rev-vdW-DF2 run on H_Co defect 0.1 Å beneath the Co/Si-terminated (100) surface of CoSi, side-of-vacancy site for H, vacancy formation energy included finished: height of H above the clean surface's top atoms = 1.45 Å, displacement of H from the lattice site = 2.39 Å, distance from H to the nearest Si = 1.51 Å, Bader charge of H = -0.58 e, largest displacement of a host atom = 0.17 Å
rev-vdW-DF2 run on single H-for-Rh substitution 3.3 Å deep in Si-terminated RhSi(011) (MnP prototype), b < a < c setting, H off-centre in the vacancy, vacancy formation included finished: height of H above the clean surface's top atoms = -3.54 Å, displacement of H from the lattice site = 1.27 Å, distance from H to the nearest Rh = 1.69 Å, distance from H to the nearest Si = 1.76 Å, Bader charge of H = -0.31 e, largest displacement of a host atom = 0.32 Å
rev-vdW-DF2 run on substitutional H at a top-layer Si site of the Si/Ti-terminated TiSi(210) surface, axes b < c < a, H sits at the side of the vacancy, whose formation is included finished: height of H above the clean surface's top atoms = 0.34 Å, displacement of H from the lattice site = 1.35 Å, distance from H to the nearest Ti = 1.90 Å, Bader charge of H = -0.59 e, largest displacement of a host atom = 0.14 Å